Calculated properties

Q: What does ωB97M-V//r²SCAN+rVV10 give for the etch step (*O)3SiF + CH2F2(g) → (*O)2SiF2 + *OCH2F (CH2F2 breaking the Si-O back bond) on SiO2(101) (α-cristobalite) with a surface hydroxyl density of 4.9 nm⁻² in the form of single silanols (1.63 nm² cell) (remark: not checked against measurements)?
A: The E_ads before reaction (negative = bound) is -0.38 eV and the reaction energy from the separated reactants to the product is 0.22 eV.

Q: What does rev-vdW-DF2//r²SCAN+rVV10 give for the etch step (*Si)(*SiH)SiF2 + HF(g) → (*Si)SiF3 + *SiH2 (HF breaking the Si-Si chain bond; once the site has reacted with 1 HF) on Si(110) surface with each topmost Si atom bonded to one H atom (1.25 nm² cell) (remark: not checked against measurements)?
A: The adsorption energy E_ads before reaction (negative = exothermic) is -0.25 eV, the reaction energy from separated reactants to product is -0.58 eV and the reaction energy at the most favourable site found (product relative to separated reactants) is -0.71 eV.

Task: estimate the HSE06-D3(BJ)//r²SCAN+rVV10 result for the etch step (*Ge)2(*GeH)SiH + H2O(g) → (*Ge)(*GeH)SiH(OH) + *GeH (H2O breaking the Si-Ge back bond) on (2×1)-reconstructed Si0.5Ge0.5(100) surface with each dimer atom terminated by one hydrogen atom (at the Si that starts bonded to H at 1.49, Ge at 2.38, Ge at 2.39 and Ge at 2.45 Å, whose 2.39 Å bond breaks, 1.22 nm² cell) (remark: not checked against measurements; one random arrangement of the alloy).
Answer: adsorption energy E_ads before reaction (negative = exothermic) -0.22 eV, reaction energy from separated reactants to product 0.08 eV and reaction energy at the most favourable site found (product relative to separated reactants) 0.02 eV

Task: estimate the ωB97M-V//r²SCAN+rVV10 result for the reaction Si3H8(g) + H* → SiH3* + Si2H6(g) (exchange with a surface group; the two bonds swap partners) at a surface Ge atom on Ge(111):H (1.25 nm² cell) (remark: not checked against measurements).
Answer: E_ads before reaction (negative = bound) -0.40 eV, reaction energy from separated reactants to separated products -0.40 eV, energy of the adsorbed products relative to the separated reactants, before desorption -0.70 eV and desorption energy of the gaseous product 0.30 eV

Task: estimate the r²SCAN+rVV10 result for the etch step HCl(g) → Cl (on 1 Hf) + H (on 1 O) (HCl splitting its H-Cl bond, starting over Hf and O) on OH-terminated a-HfO2, 6.7 OH/nm² (1.19 nm² cell) (remark: not checked against measurements; one patch of a glass that a learned potential made).
Answer: E_ads before reaction (negative = bound) -0.45 eV and reaction energy from the separated reactants to the product -1.16 eV

Q: What does r²SCAN+rVV10 give for the reaction N-InMe2* + NH3 → N-InMe(NH2)* + CH4 (co-reactant's ligand exchange; following N-H* + InMe3 → N-InMe2* + CH4; the grafted In is bonded to one N and two NH2 of the surface) on β-Si3N4(0001) with 6.0 NH2 and 6.0 NH per nm² (1.50 nm² cell) (remark: not checked against measurements)?
A: The E_ads before reaction (negative = bound) is -0.40 eV, the reaction energy from separated reactants to separated products is -0.57 eV, the energy of reaction from isolated reactants to isolated products, at the best site identified is -0.70 eV, the energy of the adsorbed products relative to the separated reactants, before desorption is -0.74 eV and the desorption energy of the gaseous product is 0.17 eV.